Simulation summary

With hybrid DFT (HSE06), we obtain for Ga12P10Se2S [Cm] a formation enthalpy of -0.56 eV/atom.
Calculations on NbW₃Te₆Se₂ [Pmm2, No. 25] with r2SCAN+rVV10 yield a V/N of 24.8 A^3/atom.
Calculations on matlockite-type BiOI with r2SCAN+rVV10 yield a DOS effective mass of electrons mde of 0.76 m_e, a smallest principal value of the conduction-band effective mass tensor of 0.21 m_e, a m*e along the heaviest axis of 15.22 m_e, an energy separation to the next conduction band at the CBM of 0.63 eV, a m*_DOS,h of 3.72 m_e and a hole effective mass in the lightest direction of 0.51 m_e.
With DFT-PBEsol, we obtain for BaCaTl [I4mm, No. 107] a volumetric mass density of 5.62 g cm⁻³ and a N(EF) of 0.83 per eV per atom.
With DFT-PBEsol, we obtain for Na₃Cu₃P₂ [R-3m, No. 166] a static relative permittivity of 21.8.
With r2SCAN+rVV10, we obtain for KSnAs [P6₃mc, No. 186] a volumetric mass density of 4.11 g cm⁻³, an energy relative to competing phases of 27 meV/atom and a cohesive energy Ec of 2.96 eV/atom.
With DFT-PBEsol, we obtain for HfAg [P4/nmm, No. 129] a net spin moment of 0.00 μB per atom.
Calculations on MgIn₂SnAs₄ [I-42m, No. 121] with HSE06 with spin-orbit coupling yield a difference between the direct and fundamental band gaps (HSE06+SOC) of 0.00 eV and a HSE06 band gap reduction due to spin-orbit coupling of 0.11 eV.
Calculations on Sr2HgO2Cl2 [C2/m] with DFT (r2SCAN) yield a r2SCAN high-frequency relative permittivity of 3.33.
With rev-vdW-DF2, we obtain for AgOCN [P2₁/m, No. 11] a theoretical smallest direct gap of 3.27 eV.
Calculations on Pt₂ZnAl₂Si [P-4m2, No. 115] with DFT-PBE yield a theoretical bandgap of 0.00 eV.
With DFT (r2SCAN), we obtain for In₂ThO₄ [P4/mmm, No. 123] a volumetric mass density of 7.39 g cm⁻³, an energy relative to competing phases of 73 meV/atom and a cohesive energy Ec of 5.77 eV/atom.